Relaxed structures from a DFT study of the reaction AlCl2* → AlCl* + Cl* (decomposition of an adsorbed fragment; the group's Cl moves to a surface Si atom that is three or more bonds from its site) at neighbouring atoms of two dimers in one row (Si-AlCl2 and Si-Cl) on otherwise clean Si(001)-2×1

They can include metastable forms, forms that only their symmetry keeps from distorting, and reference structures, such as a clean host or a free molecule. Many lattices were held, and may come from another functional. Learned potentials proposed many of the starting structures, and made any amorphous part.

A slab (1 Al, 3 Cl, 32 H and 112 Si atoms), relaxed in r2SCAN+rVV10 with the first 64 atoms held:
148
Lattice="15.3748 0 0 0 15.3748 0 0 0 25" pbc="T T F"
H 1.922 0.789 6
H 5.766 0.789 6
H 9.609 0.789 6
H 13.453 0.789 6
H 1.922 3.055 6
H 5.766 3.055 6
H 9.609 3.055 6
H 13.453 3.055 6
H 1.922 4.633 6
H 5.766 4.633 6
H 9.609 4.633 6
H 13.453 4.633 6
H 1.922 6.899 6
H 5.766 6.899 6
H 9.609 6.899 6
H 13.453 6.899 6
H 1.922 8.476 6
H 5.766 8.476 6
H 9.609 8.476 6
H 13.453 8.476 6
H 1.922 10.742 6
H 5.766 10.742 6
H 9.609 10.742 6
H 13.453 10.742 6
H 1.922 12.32 6
H 5.766 12.32 6
H 9.609 12.32 6
H 13.453 12.32 6
H 1.922 14.586 6
H 5.766 14.586 6
H 9.609 14.586 6
H 13.453 14.586 6
Si 1.922 1.922 6.968
Si 5.766 1.922 6.968
Si 9.609 1.922 6.968
Si 13.453 1.922 6.968
Si 1.922 5.766 6.968
Si 5.766 5.766 6.968
Si 9.609 5.766 6.968
Si 13.453 5.766 6.968
Si 1.922 9.609 6.968
Si 5.766 9.609 6.968
Si 9.609 9.609 6.968
Si 13.453 9.609 6.968
Si 1.922 13.453 6.968
Si 5.766 13.453 6.968
Si 9.609 13.453 6.968
Si 13.453 13.453 6.968
Si 0 1.922 8.327
Si 3.844 1.922 8.327
Si 7.687 1.922 8.327
Si 11.531 1.922 8.327
Si 0 5.766 8.327
Si 3.844 5.766 8.327
Si 7.687 5.766 8.327
Si 11.531 5.766 8.327
Si 0 9.609 8.327
Si 3.844 9.609 8.327
Si 7.687 9.609 8.327
Si 11.531 9.609 8.327
Si 0 13.453 8.327
Si 3.844 13.453 8.327
Si 7.687 13.453 8.327
Si 11.531 13.453 8.327
Si 3.902 0 9.681
Si 7.668 0.001 9.687
Si 15.346 0 9.691
Si 3.864 3.844 9.686
Si 7.628 3.848 9.687
Si 11.541 3.847 9.688
Si 15.318 3.842 9.674
Si 3.895 7.684 9.672
Si 7.657 7.686 9.674
Si 11.59 7.683 9.677
Si 15.356 7.689 9.684
Si 3.863 11.535 9.678
Si 7.649 11.524 9.689
Si 11.573 11.535 9.674
Si 15.326 11.534 9.675
Si 11.576 15.37 9.696
Si 1.947 0 10.938
Si 1.892 3.844 10.936
Si 1.949 7.689 10.939
Si 9.627 7.67 10.919
Si 1.9 11.533 10.94
Si 9.624 11.527 10.939
Si 9.578 3.846 10.962
Si 9.619 15.356 10.97
Si 5.788 0.004 11.139
Si 5.741 3.847 11.146
Si 13.432 3.835 11.124
Si 5.775 7.678 11.121
Si 13.473 7.7 11.137
Si 5.744 11.543 11.121
Si 13.45 11.548 11.13
Si 13.465 15.367 11.155
Si 9.652 9.579 12.23
Si 1.917 1.923 12.262
Si 9.595 1.918 12.287
Si 1.914 5.766 12.26
Si 9.535 5.783 12.282
Si 1.931 9.61 12.265
Si 9.638 13.425 12.291
Si 1.917 13.454 12.266
Si 13.486 5.762 12.514
Si 5.735 9.615 12.497
Si 13.477 9.628 12.533
Si 5.754 13.454 12.543
Si 5.759 1.922 12.553
Si 13.452 1.928 12.55
Si 5.754 5.77 12.554
Si 13.429 13.449 12.571
Si 7.801 9.591 13.632
Si 11.455 5.781 13.746
Si 3.729 1.817 13.801
Si 11.425 1.839 13.811
Si 0.106 2.028 13.801
Si 7.779 2.031 13.819
Si 0.111 5.658 13.805
Si 7.763 5.728 13.836
Si 3.724 5.874 13.793
Si 3.743 9.502 13.8
Si 0.118 9.723 13.795
Si 11.472 9.791 13.802
Si 0.099 13.343 13.799
Si 7.779 13.396 13.801
Si 11.394 13.423 13.825
Si 3.731 13.564 13.799
Si 2.845 3.846 14.536
Si 10.452 3.831 14.543
Si 0.995 7.692 14.53
Si 10.604 7.785 14.535
Si 2.859 11.532 14.537
Si 0.986 15.37 14.534
Si 8.711 0.023 14.557
Si 8.596 11.44 14.848
Si 8.276 7.737 14.989
Si 10.925 15.343 15.167
Si 3.212 0.002 15.259
Si 0.62 3.841 15.264
Si 8.246 3.871 15.253
Si 3.218 7.686 15.258
Si 0.634 11.532 15.257
Si 10.958 11.57 15.264
Cl 7.596 11.026 16.804
Al 8.075 8.706 17.241
Cl 10.009 8.793 18.091
Cl 6.429 8.244 18.455

A slab (1 Al, 3 Cl, 32 H and 112 Si atoms), relaxed in r2SCAN+rVV10 with the first 64 atoms held:
148
Lattice="15.3748 0 0 0 15.3748 0 0 0 25" pbc="T T F"
H 1.922 0.789 6
H 5.766 0.789 6
H 9.609 0.789 6
H 13.453 0.789 6
H 1.922 3.055 6
H 5.766 3.055 6
H 9.609 3.055 6
H 13.453 3.055 6
H 1.922 4.633 6
H 5.766 4.633 6
H 9.609 4.633 6
H 13.453 4.633 6
H 1.922 6.899 6
H 5.766 6.899 6
H 9.609 6.899 6
H 13.453 6.899 6
H 1.922 8.476 6
H 5.766 8.476 6
H 9.609 8.476 6
H 13.453 8.476 6
H 1.922 10.742 6
H 5.766 10.742 6
H 9.609 10.742 6
H 13.453 10.742 6
H 1.922 12.32 6
H 5.766 12.32 6
H 9.609 12.32 6
H 13.453 12.32 6
H 1.922 14.586 6
H 5.766 14.586 6
H 9.609 14.586 6
H 13.453 14.586 6
Si 1.922 1.922 6.968
Si 5.766 1.922 6.968
Si 9.609 1.922 6.968
Si 13.453 1.922 6.968
Si 1.922 5.766 6.968
Si 5.766 5.766 6.968
Si 9.609 5.766 6.968
Si 13.453 5.766 6.968
Si 1.922 9.609 6.968
Si 5.766 9.609 6.968
Si 9.609 9.609 6.968
Si 13.453 9.609 6.968
Si 1.922 13.453 6.968
Si 5.766 13.453 6.968
Si 9.609 13.453 6.968
Si 13.453 13.453 6.968
Si 0 1.922 8.327
Si 3.844 1.922 8.327
Si 7.687 1.922 8.327
Si 11.531 1.922 8.327
Si 0 5.766 8.327
Si 3.844 5.766 8.327
Si 7.687 5.766 8.327
Si 11.531 5.766 8.327
Si 0 9.609 8.327
Si 3.844 9.609 8.327
Si 7.687 9.609 8.327
Si 11.531 9.609 8.327
Si 0 13.453 8.327
Si 3.844 13.453 8.327
Si 7.687 13.453 8.327
Si 11.531 13.453 8.327
Si 3.86 0.003 9.678
Si 11.55 -0.002 9.682
Si 15.317 0.001 9.677
Si 3.907 3.844 9.683
Si 7.666 3.841 9.683
Si 11.584 3.845 9.688
Si 15.357 3.841 9.684
Si 3.864 7.684 9.683
Si 7.643 7.696 9.699
Si 11.548 7.69 9.691
Si 15.319 7.685 9.677
Si 3.898 11.532 9.673
Si 7.657 11.533 9.675
Si 11.585 11.531 9.678
Si 15.36 11.533 9.678
Si 7.631 15.369 9.687
Si 1.894 0.002 10.936
Si 1.953 3.844 10.939
Si 9.624 3.853 10.948
Si 1.895 7.683 10.938
Si 1.949 11.53 10.938
Si 9.623 11.528 10.925
Si 9.593 0 10.952
Si 9.6 7.699 10.982
Si 5.733 0.011 11.131
Si 13.431 0.006 11.128
Si 5.793 3.848 11.142
Si 13.48 3.838 11.137
Si 5.74 7.678 11.137
Si 13.437 7.669 11.129
Si 5.777 11.534 11.126
Si 13.478 11.529 11.121
Si 1.921 1.922 12.263
Si 9.603 1.926 12.274
Si 1.924 5.764 12.268
Si 9.621 5.763 12.287
Si 1.924 9.607 12.26
Si 9.588 9.656 12.298
Si 9.565 13.429 12.259
Si 1.92 13.455 12.258
Si 13.455 1.915 12.549
Si 13.451 5.75 12.548
Si 5.742 9.606 12.522
Si 13.488 9.607 12.512
Si 5.741 13.465 12.523
Si 13.483 13.452 12.52
Si 5.764 1.927 12.551
Si 5.776 5.763 12.559
Si 0.108 1.813 13.8
Si 7.791 1.828 13.806
Si 3.735 2.028 13.801
Si 11.426 2.015 13.804
Si 3.742 5.659 13.801
Si 11.415 5.667 13.772
Si 0.104 5.867 13.797
Si 7.802 5.852 13.828
Si 0.114 9.49 13.797
Si 11.481 9.519 13.765
Si 7.756 9.566 13.765
Si 3.734 9.713 13.795
Si 3.731 13.35 13.795
Si 11.456 13.422 13.769
Si 7.764 13.548 13.755
Si 0.114 13.56 13.798
Si 2.847 0.002 14.534
Si 10.46 0.02 14.522
Si 0.989 3.843 14.537
Si 2.854 7.684 14.536
Si 0.987 11.523 14.526
Si 8.71 3.838 14.56
Si 10.604 11.454 14.679
Si 10.901 7.614 14.949
Si 8.204 11.559 14.903
Si 8.39 7.741 15.113
Si 10.932 3.843 15.226
Si 3.209 11.531 15.246
Si 8.253 15.355 15.233
Si 0.623 0 15.261
Si 3.214 3.843 15.255
Si 0.627 7.679 15.258
Cl 7.419 11.652 16.805
Al 9.863 7.992 17.115
Cl 10.316 10.013 17.662
Cl 9.786 6.568 18.65

A slab (1 Al, 3 Cl, 32 H and 112 Si atoms), relaxed in r2SCAN+rVV10 with the first 64 atoms held:
148
Lattice="15.3748 0 0 0 15.3748 0 0 0 25" pbc="T T F"
H 1.922 0.789 6
H 5.766 0.789 6
H 9.609 0.789 6
H 13.453 0.789 6
H 1.922 3.055 6
H 5.766 3.055 6
H 9.609 3.055 6
H 13.453 3.055 6
H 1.922 4.633 6
H 5.766 4.633 6
H 9.609 4.633 6
H 13.453 4.633 6
H 1.922 6.899 6
H 5.766 6.899 6
H 9.609 6.899 6
H 13.453 6.899 6
H 1.922 8.476 6
H 5.766 8.476 6
H 9.609 8.476 6
H 13.453 8.476 6
H 1.922 10.742 6
H 5.766 10.742 6
H 9.609 10.742 6
H 13.453 10.742 6
H 1.922 12.32 6
H 5.766 12.32 6
H 9.609 12.32 6
H 13.453 12.32 6
H 1.922 14.586 6
H 5.766 14.586 6
H 9.609 14.586 6
H 13.453 14.586 6
Si 1.922 1.922 6.968
Si 5.766 1.922 6.968
Si 9.609 1.922 6.968
Si 13.453 1.922 6.968
Si 1.922 5.766 6.968
Si 5.766 5.766 6.968
Si 9.609 5.766 6.968
Si 13.453 5.766 6.968
Si 1.922 9.609 6.968
Si 5.766 9.609 6.968
Si 9.609 9.609 6.968
Si 13.453 9.609 6.968
Si 1.922 13.453 6.968
Si 5.766 13.453 6.968
Si 9.609 13.453 6.968
Si 13.453 13.453 6.968
Si 0 1.922 8.327
Si 3.844 1.922 8.327
Si 7.687 1.922 8.327
Si 11.531 1.922 8.327
Si 0 5.766 8.327
Si 3.844 5.766 8.327
Si 7.687 5.766 8.327
Si 11.531 5.766 8.327
Si 0 9.609 8.327
Si 3.844 9.609 8.327
Si 7.687 9.609 8.327
Si 11.531 9.609 8.327
Si 0 13.453 8.327
Si 3.844 13.453 8.327
Si 7.687 13.453 8.327
Si 11.531 13.453 8.327
Si 3.862 0.003 9.68
Si 3.914 3.847 9.686
Si 7.675 3.845 9.691
Si 11.582 3.848 9.695
Si 15.36 3.841 9.685
Si 3.858 7.682 9.68
Si 7.626 7.683 9.679
Si 11.547 7.682 9.682
Si 15.317 7.683 9.674
Si 3.897 11.534 9.673
Si 7.657 11.538 9.672
Si 11.589 11.534 9.675
Si 15.361 11.537 9.677
Si 7.643 15.368 9.696
Si 11.551 15.371 9.688
Si 15.313 15.373 9.684
Si 1.895 0.003 10.937
Si 1.957 3.844 10.939
Si 1.891 7.686 10.937
Si 9.579 7.666 10.937
Si 1.95 11.532 10.938
Si 9.625 11.536 10.915
Si 9.629 3.857 10.975
Si 9.603 15.35 10.974
Si 5.738 0.014 11.132
Si 13.481 3.837 11.139
Si 5.735 7.676 11.128
Si 13.436 7.673 11.124
Si 5.777 11.541 11.122
Si 13.481 11.542 11.119
Si 13.425 15.371 11.145
Si 5.803 3.857 11.152
Si 9.581 9.612 12.193
Si 1.927 1.922 12.266
Si 9.613 1.915 12.275
Si 1.93 5.766 12.265
Si 9.622 5.779 12.32
Si 1.918 9.609 12.261
Si 9.601 13.412 12.302
Si 1.923 13.456 12.26
Si 13.464 5.754 12.545
Si 5.733 9.606 12.501
Si 13.486 9.617 12.492
Si 5.751 13.469 12.527
Si 5.771 1.931 12.552
Si 13.457 1.915 12.555
Si 5.784 5.779 12.574
Si 13.464 13.445 12.556
Si 11.421 9.566 13.626
Si 7.776 9.588 13.68
Si 0.113 1.815 13.803
Si 7.801 1.841 13.804
Si 3.743 2.031 13.803
Si 11.428 2.007 13.81
Si 3.743 5.666 13.803
Si 11.44 5.672 13.791
Si 0.112 5.871 13.796
Si 0.103 9.5 13.795
Si 3.734 9.716 13.79
Si 3.737 13.352 13.794
Si 0.117 13.561 13.801
Si 7.773 13.559 13.772
Si 7.805 5.885 13.879
Si 11.45 13.39 13.857
Si 2.86 0.004 14.539
Si 0.993 3.845 14.537
Si 2.852 7.692 14.534
Si 0.992 11.526 14.527
Si 10.473 0.016 14.562
Si 8.713 3.856 14.565
Si 10.94 7.676 14.891
Si 10.642 11.398 14.865
Si 8.247 11.547 14.855
Si 8.479 7.829 15.084
Si 8.256 -0.001 15.24
Si 10.933 3.844 15.222
Si 3.216 11.532 15.245
Si 0.634 0 15.26
Si 3.217 3.848 15.253
Si 0.625 7.687 15.254
Cl 7.529 11.461 16.802
Al 10.025 8.405 16.97
Cl 10.943 10.777 16.96
Cl 9.995 8.113 19.036

A slab (1 Al, 3 Cl, 32 H and 112 Si atoms), relaxed in r2SCAN+rVV10 with the first 64 atoms held:
148
Lattice="15.3748 0 0 0 15.3748 0 0 0 25" pbc="T T F"
H 1.922 0.789 6
H 5.766 0.789 6
H 9.609 0.789 6
H 13.453 0.789 6
H 1.922 3.055 6
H 5.766 3.055 6
H 9.609 3.055 6
H 13.453 3.055 6
H 1.922 4.633 6
H 5.766 4.633 6
H 9.609 4.633 6
H 13.453 4.633 6
H 1.922 6.899 6
H 5.766 6.899 6
H 9.609 6.899 6
H 13.453 6.899 6
H 1.922 8.476 6
H 5.766 8.476 6
H 9.609 8.476 6
H 13.453 8.476 6
H 1.922 10.742 6
H 5.766 10.742 6
H 9.609 10.742 6
H 13.453 10.742 6
H 1.922 12.32 6
H 5.766 12.32 6
H 9.609 12.32 6
H 13.453 12.32 6
H 1.922 14.586 6
H 5.766 14.586 6
H 9.609 14.586 6
H 13.453 14.586 6
Si 1.922 1.922 6.968
Si 5.766 1.922 6.968
Si 9.609 1.922 6.968
Si 13.453 1.922 6.968
Si 1.922 5.766 6.968
Si 5.766 5.766 6.968
Si 9.609 5.766 6.968
Si 13.453 5.766 6.968
Si 1.922 9.609 6.968
Si 5.766 9.609 6.968
Si 9.609 9.609 6.968
Si 13.453 9.609 6.968
Si 1.922 13.453 6.968
Si 5.766 13.453 6.968
Si 9.609 13.453 6.968
Si 13.453 13.453 6.968
Si 0 1.922 8.327
Si 3.844 1.922 8.327
Si 7.687 1.922 8.327
Si 11.531 1.922 8.327
Si 0 5.766 8.327
Si 3.844 5.766 8.327
Si 7.687 5.766 8.327
Si 11.531 5.766 8.327
Si 0 9.609 8.327
Si 3.844 9.609 8.327
Si 7.687 9.609 8.327
Si 11.531 9.609 8.327
Si 0 13.453 8.327
Si 3.844 13.453 8.327
Si 7.687 13.453 8.327
Si 11.531 13.453 8.327
Si 3.865 0 9.684
Si 11.545 0 9.687
Si 15.316 0.003 9.677
Si 3.904 3.842 9.677
Si 7.675 3.842 9.687
Si 11.588 3.845 9.689
Si 15.354 3.843 9.685
Si 3.861 7.686 9.682
Si 7.636 7.689 9.685
Si 11.553 7.686 9.683
Si 15.317 7.685 9.677
Si 3.901 11.534 9.675
Si 7.66 11.533 9.676
Si 11.585 11.531 9.68
Si 15.359 11.533 9.68
Si 7.632 15.373 9.689
Si 1.895 0.001 10.936
Si 1.952 3.844 10.935
Si 1.893 7.687 10.938
Si 9.592 7.689 10.947
Si 1.951 11.532 10.937
Si 9.623 11.524 10.931
Si 9.636 3.847 10.961
Si 9.585 15.361 10.961
Si 13.431 0.011 11.129
Si 5.79 3.835 11.129
Si 13.477 3.844 11.144
Si 5.741 7.688 11.131
Si 13.435 7.676 11.131
Si 5.782 11.543 11.128
Si 13.479 11.534 11.125
Si 5.741 15.373 11.143
Si 1.925 1.922 12.26
Si 9.612 1.917 12.284
Si 1.921 5.764 12.262
Si 9.634 5.776 12.28
Si 1.924 9.61 12.263
Si 9.609 9.613 12.255
Si 9.576 13.426 12.271
Si 1.925 13.455 12.261
Si 5.745 5.756 12.526
Si 5.746 9.618 12.522
Si 13.478 9.609 12.517
Si 13.477 13.463 12.522
Si 5.765 1.922 12.551
Si 13.455 1.922 12.555
Si 13.45 5.761 12.556
Si 5.768 13.455 12.553
Si 7.784 9.614 13.731
Si 11.441 9.619 13.721
Si 11.444 13.436 13.748
Si 0.114 1.816 13.797
Si 7.788 1.804 13.814
Si 3.737 2.031 13.799
Si 11.433 2.034 13.826
Si 3.733 5.659 13.798
Si 11.415 5.698 13.799
Si 7.774 5.794 13.761
Si 0.107 5.872 13.798
Si 0.11 9.501 13.795
Si 3.737 9.721 13.797
Si 3.738 13.35 13.797
Si 7.798 13.518 13.808
Si 0.113 13.565 13.797
Si 2.854 0.002 14.534
Si 10.492 0.034 14.543
Si 0.995 3.846 14.534
Si 8.704 3.811 14.541
Si 2.855 7.691 14.531
Si 0.991 11.531 14.527
Si 10.882 7.693 14.937
Si 8.377 11.538 14.94
Si 10.791 11.521 14.94
Si 8.395 7.71 14.973
Si 10.918 3.87 15.239
Si 0.63 0.003 15.259
Si 3.219 3.845 15.26
Si 0.63 7.687 15.255
Si 3.214 11.536 15.255
Si 8.28 15.353 15.254
Cl 7.736 11.415 16.913
Cl 11.486 11.451 16.896
Al 9.678 7.819 17.005
Cl 9.663 7.976 19.077

A slab (1 Al, 3 Cl, 32 H and 112 Si atoms), relaxed in r2SCAN+rVV10 with the first 64 atoms held:
148
Lattice="15.3748 0 0 0 15.3748 0 0 0 25" pbc="T T F"
H 1.922 0.789 6
H 5.766 0.789 6
H 9.609 0.789 6
H 13.453 0.789 6
H 1.922 3.055 6
H 5.766 3.055 6
H 9.609 3.055 6
H 13.453 3.055 6
H 1.922 4.633 6
H 5.766 4.633 6
H 9.609 4.633 6
H 13.453 4.633 6
H 1.922 6.899 6
H 5.766 6.899 6
H 9.609 6.899 6
H 13.453 6.899 6
H 1.922 8.476 6
H 5.766 8.476 6
H 9.609 8.476 6
H 13.453 8.476 6
H 1.922 10.742 6
H 5.766 10.742 6
H 9.609 10.742 6
H 13.453 10.742 6
H 1.922 12.32 6
H 5.766 12.32 6
H 9.609 12.32 6
H 13.453 12.32 6
H 1.922 14.586 6
H 5.766 14.586 6
H 9.609 14.586 6
H 13.453 14.586 6
Si 1.922 1.922 6.968
Si 5.766 1.922 6.968
Si 9.609 1.922 6.968
Si 13.453 1.922 6.968
Si 1.922 5.766 6.968
Si 5.766 5.766 6.968
Si 9.609 5.766 6.968
Si 13.453 5.766 6.968
Si 1.922 9.609 6.968
Si 5.766 9.609 6.968
Si 9.609 9.609 6.968
Si 13.453 9.609 6.968
Si 1.922 13.453 6.968
Si 5.766 13.453 6.968
Si 9.609 13.453 6.968
Si 13.453 13.453 6.968
Si 0 1.922 8.327
Si 3.844 1.922 8.327
Si 7.687 1.922 8.327
Si 11.531 1.922 8.327
Si 0 5.766 8.327
Si 3.844 5.766 8.327
Si 7.687 5.766 8.327
Si 11.531 5.766 8.327
Si 0 9.609 8.327
Si 3.844 9.609 8.327
Si 7.687 9.609 8.327
Si 11.531 9.609 8.327
Si 0 13.453 8.327
Si 3.844 13.453 8.327
Si 7.687 13.453 8.327
Si 11.531 13.453 8.327
Si 7.641 0.006 9.703
Si 11.538 0.008 9.702
Si 15.305 0.008 9.687
Si 3.895 3.837 9.67
Si 7.659 3.831 9.671
Si 11.598 3.837 9.672
Si 15.359 3.836 9.676
Si 3.86 7.693 9.677
Si 7.63 7.699 9.678
Si 11.557 7.694 9.676
Si 15.325 7.691 9.67
Si 3.917 11.526 9.688
Si 7.668 11.527 9.69
Si 11.578 11.525 9.694
Si 15.364 11.534 9.683
Si 3.857 15.372 9.68
Si 1.948 3.842 10.934
Si 9.633 3.825 10.905
Si 1.897 7.69 10.936
Si 9.591 7.733 10.926
Si 1.96 11.532 10.941
Si 1.888 15.372 10.937
Si 9.589 0.019 11.008
Si 9.621 11.503 10.97
Si 5.777 3.826 11.115
Si 13.486 3.832 11.125
Si 5.734 7.702 11.122
Si 13.447 7.698 11.113
Si 13.481 11.543 11.129
Si 5.733 15.351 11.134
Si 13.416 0.029 11.156
Si 5.802 11.506 11.161
Si 9.607 5.768 12.137
Si 1.909 1.921 12.257
Si 1.919 5.765 12.257
Si 1.942 9.609 12.265
Si 9.61 9.593 12.339
Si 9.586 13.43 12.277
Si 1.928 13.454 12.268
Si 9.628 1.979 12.354
Si 5.729 1.901 12.527
Si 5.722 5.763 12.477
Si 13.484 5.762 12.485
Si 13.489 9.62 12.523
Si 13.474 13.471 12.534
Si 13.436 1.952 12.598
Si 5.806 9.578 12.592
Si 5.769 13.437 12.555
Si 7.771 5.838 13.619
Si 11.408 5.794 13.583
Si 0.109 1.822 13.808
Si 7.722 1.755 13.822
Si 3.717 2.024 13.793
Si 3.734 5.658 13.785
Si 0.103 5.876 13.788
Si 0.124 9.501 13.791
Si 11.478 9.649 13.775
Si 3.756 9.709 13.804
Si 3.743 13.343 13.807
Si 7.801 13.451 13.799
Si 11.439 13.457 13.764
Si 0.114 13.564 13.803
Si 7.836 9.466 13.895
Si 11.433 2.101 13.96
Si 8.526 3.82 14.405
Si 0.996 3.853 14.53
Si 2.856 7.686 14.53
Si 0.993 11.531 14.534
Si 2.848 15.368 14.539
Si 10.491 0.06 14.581
Si 10.944 7.661 14.881
Si 8.38 11.488 14.99
Si 10.8 11.549 14.995
Si 10.737 4.119 15.115
Si 8.494 7.494 15.152
Si 8.274 15.307 15.224
Si 0.625 0.002 15.264
Si 3.222 3.846 15.251
Si 0.629 7.685 15.251
Si 3.216 11.526 15.253
Al 10.24 6.261 16.713
Cl 7.692 11.547 16.942
Cl 11.531 11.559 16.932
Cl 10.127 6.092 18.796

A slab (1 Al, 3 Cl, 32 H and 112 Si atoms), relaxed in r2SCAN+rVV10 with the first 64 atoms held:
148
Lattice="15.3748 0 0 0 15.3748 0 0 0 25" pbc="T T F"
H 1.922 0.789 6
H 5.766 0.789 6
H 9.609 0.789 6
H 13.453 0.789 6
H 1.922 3.055 6
H 5.766 3.055 6
H 9.609 3.055 6
H 13.453 3.055 6
H 1.922 4.633 6
H 5.766 4.633 6
H 9.609 4.633 6
H 13.453 4.633 6
H 1.922 6.899 6
H 5.766 6.899 6
H 9.609 6.899 6
H 13.453 6.899 6
H 1.922 8.476 6
H 5.766 8.476 6
H 9.609 8.476 6
H 13.453 8.476 6
H 1.922 10.742 6
H 5.766 10.742 6
H 9.609 10.742 6
H 13.453 10.742 6
H 1.922 12.32 6
H 5.766 12.32 6
H 9.609 12.32 6
H 13.453 12.32 6
H 1.922 14.586 6
H 5.766 14.586 6
H 9.609 14.586 6
H 13.453 14.586 6
Si 1.922 1.922 6.968
Si 5.766 1.922 6.968
Si 9.609 1.922 6.968
Si 13.453 1.922 6.968
Si 1.922 5.766 6.968
Si 5.766 5.766 6.968
Si 9.609 5.766 6.968
Si 13.453 5.766 6.968
Si 1.922 9.609 6.968
Si 5.766 9.609 6.968
Si 9.609 9.609 6.968
Si 13.453 9.609 6.968
Si 1.922 13.453 6.968
Si 5.766 13.453 6.968
Si 9.609 13.453 6.968
Si 13.453 13.453 6.968
Si 0 1.922 8.327
Si 3.844 1.922 8.327
Si 7.687 1.922 8.327
Si 11.531 1.922 8.327
Si 0 5.766 8.327
Si 3.844 5.766 8.327
Si 7.687 5.766 8.327
Si 11.531 5.766 8.327
Si 0 9.609 8.327
Si 3.844 9.609 8.327
Si 7.687 9.609 8.327
Si 11.531 9.609 8.327
Si 0 13.453 8.327
Si 3.844 13.453 8.327
Si 7.687 13.453 8.327
Si 11.531 13.453 8.327
Si 3.861 -0.001 9.689
Si 15.307 0 9.681
Si 3.902 3.843 9.679
Si 7.667 3.848 9.688
Si 11.585 3.848 9.69
Si 15.357 3.843 9.683
Si 3.856 7.684 9.677
Si 7.628 7.687 9.677
Si 11.565 7.681 9.671
Si 15.317 7.686 9.677
Si 3.904 11.536 9.673
Si 7.678 11.53 9.689
Si 11.604 11.535 9.677
Si 15.363 11.535 9.68
Si 7.623 15.373 9.688
Si 11.535 15.373 9.695
Si 1.888 0.003 10.937
Si 1.949 3.847 10.94
Si 1.893 7.691 10.937
Si 9.6 7.681 10.912
Si 1.954 11.54 10.935
Si 9.659 11.547 10.94
Si 9.629 3.85 10.96
Si 9.567 15.359 10.965
Si 5.785 3.834 11.137
Si 13.48 3.838 11.138
Si 5.734 7.682 11.123
Si 13.435 7.687 11.133
Si 5.784 11.545 11.125
Si 13.49 11.54 11.133
Si 13.419 15.37 11.141
Si 5.739 15.366 11.15
Si 9.657 9.594 12.211
Si 1.917 1.924 12.263
Si 9.596 1.923 12.276
Si 1.92 5.77 12.265
Si 9.597 5.794 12.279
Si 1.931 9.618 12.253
Si 9.586 13.441 12.311
Si 1.92 13.459 12.265
Si 13.45 1.918 12.549
Si 5.733 5.761 12.534
Si 13.472 5.763 12.538
Si 5.736 9.614 12.501
Si 13.481 9.614 12.528
Si 5.756 1.917 12.554
Si 5.772 13.445 12.568
Si 13.444 13.452 12.554
Si 7.813 9.581 13.62
Si 0.104 1.817 13.8
Si 7.777 1.791 13.817
Si 3.727 2.026 13.801
Si 11.416 2.007 13.796
Si 3.723 5.661 13.806
Si 11.445 5.655 13.791
Si 7.749 5.82 13.791
Si 0.114 5.879 13.807
Si 0.124 9.503 13.792
Si 3.734 9.714 13.787
Si 11.465 9.755 13.78
Si 3.735 13.345 13.801
Si 11.422 13.325 13.821
Si 7.794 13.483 13.844
Si 0.103 13.56 13.797
Si 0.99 3.845 14.534
Si 10.696 7.717 14.53
Si 0.995 11.534 14.529
Si 10.533 15.347 14.538
Si 2.847 15.37 14.538
Si 8.676 3.81 14.552
Si 2.865 7.694 14.557
Si 8.528 11.455 14.833
Si 8.373 7.75 15.004
Si 10.903 3.838 15.236
Si 3.217 11.524 15.248
Si 8.314 15.342 15.247
Si 0.621 0 15.254
Si 3.212 3.842 15.261
Si 0.623 7.696 15.272
Si 10.91 11.513 15.293
Cl 7.548 10.997 16.813
Cl 5.265 8.309 16.933
Al 7.367 8.635 17.06
Cl 8.259 8.314 18.927
